Calculated properties

r2SCAN run on amorphous In-Ga-Zn oxide (In:Ga:Zn = 3:1:1), O vacancy (charge +1; the missing O was bonded to 3 In; nearest metals In at 2.0 Å, In at 2.1 Å, In at 2.3 Å, In at 3.3 Å and Ga at 3.6 Å) (remark: not checked against measurements; a learned potential made the glass; it may ionize in a larger cell; this form is never the stable one in HSE06) finished: rms EPR linewidth ΔB_rms (whole pattern, In, Ga and H hyperfine structure) = 175.0 mT, standard deviation of the full EPR spectrum due to In, Ga and H hyperfine splittings excluding the largest-contributing nucleus = 123.5 mT, spin participation ratio (as a fraction of a cell of about 170 atoms) = 0.148
HSE06 on r²SCAN geometries run on a-In-Ga-O (cation ratio In:Ga = 1:5), O vacancy (charge +1; the missing O was bonded to 3 Ga; nearest metals Ga at 1.5 Å, Ga at 2.4 Å, Ga at 2.7 Å, Ga at 2.8 Å and Ga at 3.1 Å) (remark: not checked against measurements; a learned potential made the glass; it may ionize in a larger cell; this form is never the stable one in HSE06) finished: rms EPR linewidth ΔB_rms (whole pattern, In, Ga and H hyperfine structure) = 150.5 mT, standard deviation of the full EPR spectrum due to In, Ga and H hyperfine splittings excluding the largest-contributing nucleus = 37.7 mT, spin participation ratio (as a fraction of a cell of about 180 atoms) = 0.025
HSE06 on r²SCAN geometries run on amorphous InGaZnO₄ cooled from the melt at 3 K/ps, O vacancy (charge +1; the missing O was bonded to 1 In, 1 Ga and 1 Zn; nearest metals In at 1.8 Å, Ga at 2.2 Å, Zn at 2.2 Å, Zn at 2.8 Å and Ga at 3.0 Å) (remark: not checked against measurements; a learned potential made the glass; it may ionize in a larger cell; this form is never the stable one in HSE06) finished: rms EPR linewidth ΔB_rms (whole pattern, In, Ga and H hyperfine structure) = 352.8 mT, standard deviation of the full EPR spectrum due to In, Ga and H hyperfine splittings excluding the largest-contributing nucleus = 18.8 mT, spin participation ratio (as a fraction of a cell of about 170 atoms) = 0.051
HSE06 on r²SCAN geometries run on a-InGaZnO (In:Ga:Zn = 1:1:2), O vacancy (charge +1; the missing O was bonded to 2 In and 2 Zn; nearest metals Zn at 2.0 Å, In at 2.1 Å, In at 2.3 Å, Zn at 2.4 Å and In at 3.2 Å) (remark: not checked against measurements; a learned potential made the glass; this form is never the stable one in HSE06) finished: rms EPR linewidth ΔB_rms (whole pattern, In, Ga and H hyperfine structure) = 268.5 mT, standard deviation of the full EPR spectrum due to In, Ga and H hyperfine splittings excluding the largest-contributing nucleus = 54.2 mT, spin participation ratio (as a fraction of a cell of about 160 atoms) = 0.066
r2SCAN run on amorphous In-Ga-Zn oxide (In:Ga:Zn = 2:1:3), O vacancy (charge +1; the missing O was bonded to 2 In and 2 Zn; nearest metals Zn at 2.0 Å, In at 2.1 Å, In at 2.4 Å, Zn at 2.8 Å and In at 3.4 Å) (remark: not checked against measurements; a learned potential made the glass; it may ionize in a larger cell; this form is never the stable one in HSE06) finished: rms EPR linewidth ΔB_rms (whole pattern, In, Ga and H hyperfine structure) = 394.5 mT, standard deviation of the full EPR spectrum due to In, Ga and H hyperfine splittings excluding the largest-contributing nucleus = 28.3 mT, spin participation ratio (as a fraction of a cell of about 160 atoms) = 0.057
LAK on r²SCAN geometries run on a-InGaZnO (In:Ga:Zn = 1:1:4), O vacancy (charge +1; the missing O was bonded to 2 Ga and 2 Zn; nearest metals Ga at 1.8 Å, Ga at 1.9 Å, Zn at 2.5 Å, Zn at 2.7 Å and Zn at 3.3 Å) (remark: not checked against measurements; a learned potential made the glass; it may ionize in a larger cell; this form is never the stable one in HSE06) finished: rms EPR linewidth ΔB_rms (whole pattern, In, Ga and H hyperfine structure) = 91.8 mT, standard deviation of the full EPR spectrum due to In, Ga and H hyperfine splittings excluding the largest-contributing nucleus = 34.9 mT, spin participation ratio (as a fraction of a cell of about 160 atoms) = 0.053
HSE06 on r²SCAN geometries run on amorphous Ga-Zn oxide (Ga:Zn = 1:1), O vacancy (charge +1; the missing O was bonded to 2 Ga and 2 Zn; nearest metals Ga at 1.9 Å, Zn at 1.9 Å, Zn at 2.5 Å, Zn at 3.0 Å and Ga at 3.1 Å) (remark: not checked against measurements; a learned potential made the glass; this form is never the stable one in HSE06) finished: rms EPR linewidth ΔB_rms (whole pattern, In, Ga and H hyperfine structure) = 40.4 mT, standard deviation of the full EPR spectrum due to In, Ga and H hyperfine splittings excluding the largest-contributing nucleus = 6.6 mT, spin participation ratio (as a fraction of a cell of about 160 atoms) = 0.051
HSE06 on r²SCAN geometries run on a-Ga-Zn-O (cation ratio Ga:Zn = 2:1), interstitial H (charge 0; as H on metal; nearest metals Zn at 1.7 Å, Zn at 1.8 Å, Zn at 2.1 Å, Ga at 3.3 Å and Ga at 3.5 Å) (remark: not checked against measurements; a learned potential made the glass; this form is never the stable one in HSE06) finished: rms EPR linewidth ΔB_rms (whole pattern, In, Ga and H hyperfine structure) = 9.4 mT, standard deviation of the full EPR spectrum due to In, Ga and H hyperfine splittings excluding the largest-contributing nucleus = 0.9 mT, spin participation ratio (as a fraction of a cell of about 170 atoms) = 0.033